DFT results

Task: estimate the optB86b-vdW result for Sn3Si3Ge2 (P1) (remark: doubtful: it includes the strain energy of another functional's geometry).
Answer: formation energy referenced to the R3 phases of Sn3Ge5 and Sn3Si5 7.377 meV per atom

Q: What does HSE06@PBE give for a P substitutional on N (site 2 of 6) in Ga5AlN6 (P3m1) (1 in 24)?
A: The calculated widest gap in the density of states around E_F is 2.363 eV and the calculated energy gap between occupied and unoccupied states is 2.363 eV.

Task: estimate the DFT-PBEsol result for a Hg substitutional on Au in AuAg3In (R3m) (under +1.5% of biaxial strain in the (0001) plane, 14.3% Hg).
Answer: electronic DOS in a window of about ±0.4 eV centered on the Fermi energy 0.308 states/eV per atom

Q: What does DFT-PBEsol give for PtNiSi (Imm2) (under +3% of biaxial strain in the (110) plane)?
A: The electronic DOS in a window of about ±0.4 eV centered on the Fermi energy is 0.427 states/eV per atom.

Task: estimate the r2SCAN+D3(BJ) result for a 2D sheet of 1T-stannic sulfide (2 layers).
Answer: calculated energy gap 1.92 eV
As measured, SnS2 (P-3m1) has a band gap of 2.27 eV (monolayer).

Task: estimate the DFT-PBE result for the Ru2Ir (100) surface (Immm) (6.8 Å film).
Answer: electronic DOS in a window of about ±0.2 eV centered on the Fermi energy 1.416 states/eV per atom

Task: estimate the WC result for a neutral As vacancy in zinc-blende gallium monoarsenide (F-43m) (32-atom cell, Ga-rich).
Answer: energy of formation 2.66 eV

Task: estimate the DFT-r2SCAN result for a neutral P-on-Al antisite (next to 1 As and 3 P) in GaAl5AsP5 (Pmm2) (24-atom cell) (remark: doubtful).
Answer: cell spin magnetic moment 0.078 μ_B

Q: What does HSE06+D3(BJ) give for MgZnO2 (R-3m)?
A: The calculated widest gap in the density of states around E_F is 4.694 eV and the calculated energy gap between occupied and unoccupied states is 4.694 eV.
Measurements on Mg0.5Zn0.5O (alloy) find a band gap of 4.5 eV (film, metastable solid solution).

Q: What does DFT-PBEsol give for a Mn substitutional on Ni in NiTi2 (Fm-3m) (1 in 8)?
A: The electronic DOS in a window of about ±0.4 eV centered on the Fermi energy is 1.509 states/eV per atom.

Task: estimate the DFT-r2SCAN result for Ni3Fe (I4/mmm) (remark: doubtful: it includes the strain energy of another functional's geometry).
Answer: E_form -0.09 eV per atom

Q: What does DFT-r2SCAN give for the (11-20) surface of WMoN2 (P3m1) (7.2 Å film)?
A: The work function φ is 4.05 eV.

Task: estimate the DFT-r2SCAN result for a neutral Zr vacancy in ZrP (zirconium monophosphide) (Fm-3m) (32-atom cell).
Answer: average outward breathing displacement of the defect's nearest neighbours -0.051 Å and maximum change in position of a host atom 0.051 Å

Task: estimate the MACE-MPA-0+D3(BJ) (machine-learned potential) result for InGaZnO4 (indium gallium zinc oxide) (Imma).
Answer: E_form -1.83 eV per atom

Q: What does DFT (LDA) give for a neutral Li interstitial in YSc5N6 (C2/m) (24-atom cell, from the pure elements) (remark: doubtful: it includes the strain energy of another functional's geometry)?
A: The energy of formation is 1.83 eV.

Task: estimate the DFT-PBEsol result for the tetragonal chromium monoboride (110) surface (I41/amd) (6.1 Å film).
Answer: surface energy γ 3.31 J m⁻²

Task: estimate the DFT-PBEsol result for the (010) surface of HfTiSi2 (Pmc21) (10.2 Å film).
Answer: average nearest-neighbour interatomic distance 2.496 Å, vertical distance between the film's topmost and bottommost nuclei 9.257 Å and min. internuclear distance 2.372 Å

Task: estimate the optB88-vdW result for the β-trisilicon tetranitride (0001) surface (P63/m) (5.9 Å film).
Answer: IP 6.39 eV

Task: estimate the PET-OMat-S+D3(BJ) (machine-learned potential) result for a Sb substitutional on Si in ZnSnSi2O7 (C2) (1 in 6).
Answer: energy of substitution 5.80 eV

Task: estimate the DFT-PBE result for Pd2Cd3HgAl2 (Pm) (remark: doubtful: it includes the strain energy of another functional's geometry).
Answer: formation energy referenced to the Pm phases of PdCd2Al and PdHg2Al 9.296 meV per atom

Q: What does DFT-PBEsol give for the In3AsSb2 (11-20) surface (P-3m1) (4.1 Å film)?
A: The work function φ is 4.25 eV.

Task: estimate the DFT-r2SCAN result for the ilmenite-type sodium metaniobate (10-11) surface (R-3) (13.4 Å film) (remark: doubtful: it includes the strain energy of another functional's geometry).
Answer: surface energy γ 0.73 J m⁻²

Task: estimate the DFT-r2SCAN result for Zn2CdSb2P4 (P-42m).
Answer: mean atomic volume 24.4 Å³ per atom

Q: What does DFT (LDA) give for Y2AlSi2 (C2/m) (under +1.5% of biaxial strain in the (001) plane)?
A: The electronic DOS in a window of about ±0.4 eV centered on the Fermi energy is 0.442 states/eV per atom.

Q: What does MACE-MPA-0 (machine-learned potential) give for ZnCdHg2S4 (P-42m)?
A: The polycrystalline shear modulus in the Voigt-Reuss-Hill approximation is 17.97 GPa, the Young's modulus E in the Hill approximation is 48.45 GPa, the highest Γ-point phonon frequency of the simulation cell is 271.7 cm-1, the formation energy referenced to the P-43m phases of CdHg3S4 and Zn3CdS4 is 6.076 meV per atom, the Hill-averaged Poisson ratio is 0.348 and the aggregate compressional wave velocity V_P is 3.622 km s⁻¹.

Q: What does MACE-MPA-0 (machine-learned potential) give for the (11-20) surface of CaCuAlSb2 (P3m1) (4.4 Å film)?
A: The surface energy γ is 0.40 J m⁻².

Q: What does SevenNet-0 (machine-learned potential) give for TiVNb2O8 (Immm)?
A: The mean atomic volume is 11.7 Å³ per atom.

Task: estimate the WC result for Zn substituting for Ag (site 3 of 4) in AgAl (Pm) (under +1.5% of biaxial strain in the (001) plane, 12.5% Zn) (remark: doubtful: differences from other cells or methods may come from unequal k-meshes, smearings or other settings).
Answer: electronic DOS in a window of about ±0.4 eV centered on the Fermi energy 0.347 states/eV per atom

Q: What does DFT-r2SCAN give for a thin film exposing the (100) face of Zr2Zn (about 8 Å thick, with Au for the outermost Zn)?
A: The electronic DOS in a window of about ±0.2 eV centered on the Fermi energy is 1.071 states/eV per atom.

Q: What does rev-vdW-DF2 give for a 2D sheet of Pt2SSe3 (Pm) (1 layer) (remark: doubtful)?
A: The IP is 6.16 eV.

Task: estimate the DFT-PBEsol result for a neutral Ne interstitial in PbGeO3 (lead metagermanate) (C2/m) (30-atom cell, from the pure elements).
Answer: energy of formation 1.48 eV

Task: estimate the DFT-PBEsol result for MnVO3 (R3c).
Answer: spin polarization ratio near the Fermi energy 50.90 % and maximum site-projected spin moment 3.881 μ_B